Relaxed structures from a DFT study of a free-standing 0.63 nm thick (100) film of Cu3Al (Pmmn); with the a axis shorter than b, 3 atomic layers

They can include metastable forms, forms that only their symmetry keeps from distorting, and reference structures, such as a clean host or a free molecule. Many lattices were held, and may come from another functional.

A film (3 Al and 9 Cu atoms), relaxed in PBEsol:
12
Lattice="4.4724 0 0 0 5.1371 0 0 0 19.2" pbc="T T F"
Al 2.975 0 7.416
Cu 0.741 1.292 7.521
Cu 2.979 2.569 7.52
Cu 0.741 3.845 7.521
Cu 1.498 0 9.6
Cu 3.729 1.264 9.6
Al 1.486 2.569 9.6
Cu 3.729 3.873 9.6
Cu 0.741 1.292 11.679
Cu 2.979 2.569 11.68
Cu 0.741 3.845 11.679
Al 2.975 0 11.784

A film (3 Al and 9 Cu atoms), relaxed in r2SCAN:
12
Lattice="4.4724 0 0 0 5.1371 0 0 0 19.2" pbc="T T F"
Al 2.977 0 7.412
Cu 0.741 1.288 7.515
Cu 2.976 2.569 7.521
Cu 0.741 3.849 7.515
Cu 1.507 0 9.6
Cu 3.729 1.265 9.6
Al 1.48 2.569 9.6
Cu 3.729 3.872 9.6
Cu 0.741 1.288 11.685
Cu 2.976 2.569 11.679
Cu 0.741 3.849 11.685
Al 2.977 0 11.788
